Calculated properties

Formula	Symmetry	Case	Method	Remark	Result
elementary step SiH3OC(CH3)(CHC(CH3)(O))* → SiH3* + acac* on Ni/Si-terminated NiSi(010), axis setting b < a < c	-	acac: acetylacetonate	r²SCAN+rVV10//rev-vdW-DF2	not checked against measurements; a lower, chelated state may have been missed; a pose with a barely broken bond is lower	energy of reaction with all species adsorbed separately -0.42 eV
reaction Rh(hfac)(CO)2(g) + 17/2 H2(g) → Rh(s) + 4 CO(g) + 3 CH4(g) + 6 HF(g)	-	hfac: hexafluoroacetylacetonate	rev-vdW-DF2	this method missed its lab check, putting depositions too far uphill	electronic reaction energy ΔEr -3.08 eV; Gibbs reaction energy at 200 °C, all gases at 1 bar each -5.55 eV; Gibbs reaction energy at 300 °C, all gases at 1 bar each -6.24 eV; Gibbs reaction energy at 400 °C, all gases at 1 bar each -6.91 eV
W transport along the coincidence interface of Rh(111) with α-Al2O3(0001), Al-terminated	-	3:1 supercell match, relative rotation 30°, with the strain (-2.2% and -2.2%) applied to Al2O3	RPBE	the same calculation in r2SCAN missed its lab check; an idealized interface; the cell's two interfaces act on each other across the thin layer	relative energy of substitutional W, referenced to the most stable W state there 0.00 eV; ΔE(W_Rh–V_Rh) vs. the lowest-energy W configuration there 0.77 eV
non-crystalline In–Ga–Zn oxide with [In]:[Ga]:[Zn] = 2:1:3	-	O atom (neighbours Ga at 1.88 Å (which has 5 O), Zn at 2.02 Å (5 O), In at 2.21 Å (6 O), In at 2.38 Å (4 O); 3.44 Å from the defect) at an O vacancy (charge 0; the missing O was bonded to 1 In, 1 Ga and 2 Zn; nearest metals Zn at 1.7 Å, In at 1.7 Å, Ga at 2.0 Å, Zn at 2.4 Å and Zn at 3.5 Å), spectrum broadened by 1 eV, photon energies calibrated using the experimental ZnO peak	r²SCAN with a full core hole	such values missed their lab check; a learned potential made the glass; it may ionize in a larger cell; includes a lasting rearrangement of the glass	O K-edge absorption onset at a cross section of 0.25 Mb 531.87 eV; normalized first moment of the O K-edge XAS spectrum over 528–548 eV 538.41 eV; location of the 1st of 3 maxima in the O K-edge absorption cross-section 534.3 eV; O K-edge absorption peak energy (2nd of 3 peaks) 537.7 eV; hν at O K-edge XAS peak 3 of 3 546.5 eV
titanium silicide (TiSi2)	Cmcm	vacancy-mediated migration of Li, Si-site substitution plus Si vacancy, a < c < b cell convention, element-rich limits at the elemental phases or spontaneous vacancy onset, ignoring other compounds	r2SCAN	this method missed its lab check; diffusion in real samples may be far faster	activation energy for diffusion including vacancy formation in the titanium-rich limit 1.12 eV; activation energy for diffusion including vacancy formation in the silicon-rich limit 1.83 eV
SiO2 on 4H-SiC(11-20)	-	Si atom (bonded to 4 C at 1.86 to 1.97 Å; 3.0 Å from the defect's centre; 3.8 Å into the 4H-SiC from the interface) at a Si vacancy (charge +2; 2.2 Å into the 4H-SiC from the interface) in a stack	HSE06 ΔSCF	atoms' shifts narrowly missed their lab check; one small model of the interface; includes a wider rearrangement of the stack; atoms move off their sites; the frozen core made Si's shifts 12% too large in test molecules	defect-induced shift in the Si 2p binding energy of the same atom 1.04 eV
ordered Hf0.5Zr0.5O2	Pc	W_Hf–Y_Zr complex, polar orthorhombic phase, Hf and Zr in alternate (001) planes, charge +1, atom: O with 1 W at 1.90 Å, 1 Y at 2.22 Å and 1 Zr at 2.23 Å, 1.9 Å from the defect	HSE06 ΔSCF on r²SCAN geometries	such values missed their lab check	oxygen 1s core-electron binding energy minus its value at the same site in the defect-free lattice 0.67 eV; O 1s core-level shift with respect to the site-averaged pristine bulk value 0.43 eV
h-BN	-	B_N–H_i complex, at the measured lattice, charge 0, spin 1/2, about Cs symmetry, nucleus: B with 3 N at 1.44 to 1.45 Å, 3.96 Å from the atom with the most spin, mean of 2 alike	PBEsol on HSE06 geometries	-	isotropic hyperfine parameter a for ¹¹B 8.05 MHz; ¹¹B anisotropic hyperfine constant b (A∥ = a + 2b) 1.37 MHz; ¹¹B nuclear quadrupole coupling eQV_zz/h 3.41 MHz; net spin within the atom's Voronoi cell 0.008 electrons
wurtzite ZnO, clean (10-10) surface	-	ordered monolayer of the alcohol C12H26O (R-OH → RO* + H*, R = dodecyl, H* on a surface anion)	optB88-vdW on rev-vdW-DF2 geometries	not checked against measurements; a small difference, which magnifies errors; at one density or more, protons moved, so the layer isn't quite the equation's product	reaction energy ΔEr per molecule inserted into the monolayer (from 2.98 to 3.98 molecules/nm², negative if downhill) -2.9 eV; reaction energy ΔEr per molecule inserted into the monolayer (from 3.98 to 4.47 molecules/nm², negative if downhill) -2.5 eV
gaseous Cu(nacnac)(N2)	-	name: (N,N'-dimethyl-2,4-pentanediiminato)(dinitrogen)copper	binary-encounter-Bethe (BEB) theory on Hartree-Fock orbitals with an ωB97M-V threshold	not checked against measurements	electron-impact ionization rate constant (Maxwellian EEDF, Te = 2 eV) 1.4e-15 m³/s; electron-impact ionization rate constant (Maxwellian EEDF, Te = 3 eV) 6.9e-15 m³/s; electron-impact ionization rate constant (Maxwellian EEDF, Te = 5 eV) 3.5e-14 m³/s; electron-impact ionization rate constant (Maxwellian EEDF, Te = 10 eV) 1.7e-13 m³/s
layered hexagonal phase of AlN with silicon on 6.25% of the cation sites and a compensating cation-vacancy concentration of 2.08% of those sites, constrained to stay flat	-	lattice-matched in plane to wurtzite (0001), biaxially strained by +3%, one SQS supercell (Al44Si3N48)	r²SCAN+rVV10	-	effective coordination number of Al 4.2; mean bond distance of Al to its bonded neighbours 1.892 angstrom; effective coordination number of Si 3.9; mean bond distance of Si to its bonded neighbours 1.769 angstrom; effective coordination number of N 4.1; mean bond distance of N to its bonded neighbours 1.882 angstrom
alpha-SnO	P4/nmm	F_O–Na_Sn complex, charge 0, atom: Na with 1 F at 2.22 Å and 3 O at 2.27 to 2.35 Å, part of the defect	PBEsol ΔSCF on r²SCAN geometries	such values missed their lab check, which had only other elements	Na 1s core-level binding energy shift relative to substitutional Na on the Sn site in charge state -1 0.36 eV